Computed values

With vdW-DF3-opt2, we obtain for PtPd₂Cd (P4/mmm) an electronic density of states near the Fermi level (within about 0.2 eV) of 0.890 states/eV per atom.
Calculations on TaCo2Ni (P4/mmm) with LDA yield an electronic density of states near the Fermi level (within about 0.2 eV) of 0.810 states/eV per atom, a mean carrier speed at the Fermi energy of 2.141 10⁵ m/s, a DOS spin polarization near E_F of -34.20 % and a largest atomic spin magnetic moment of 0.334 μ_B.
Calculations on ordered YFe₂Si₁.₅Ge₀.₅ (Amm2) with HSE yield an electronic density of states near the Fermi level (within about 0.2 eV) of 0.359 states/eV per atom.
With BEEF-vdW, we obtain for Sc₃S₄ (I4/mmm) (+1.6% biaxial strain in (100), no Poisson relaxation) an electronic density of states near the Fermi level (within about 0.2 eV) of 0.317 states/eV per atom, a ΔE vs. the undeformed cell of 5.892 meV/atom and a mean in-plane stress σ_∥ (positive = tensile) of 2.965 GPa.
Calculations on ordered V₂In₀.₅Ga₀.₅C (P6̄m2) with HSE03 yield an electronic density of states near the Fermi level (within about 0.2 eV) of 0.477 states/eV per atom.
With HISS, we obtain for Ru₂C (Pnnm) an electronic density of states near the Fermi level (within about 0.2 eV) of 0.485 states/eV per atom.
Calculations on MoPt₄ (I4/m) with mBEEF yield an electronic density of states near the Fermi level (within about 0.2 eV) of 0.877 states/eV per atom.
Calculations on Au3BiSe4 (C2/m) (on the lattice of Ag3BiSe4) with GGA-PBEsol yield an electronic density of states near the Fermi level (within about 0.2 eV) of 0.291 states/eV per atom.